Calculated properties

When a V_O–H complex near the a-HfO2/1L-MoS2 interface (1.1 Å into the amorphous HfO2 from interface 1) is calculated with TASK (remark: one site in one model; shallow levels aren't counted; the passivant doesn't stay bonded at the defect; includes a wider rearrangement of the stack), the stable charge across the gap of monolayer MoS2 is 3 e.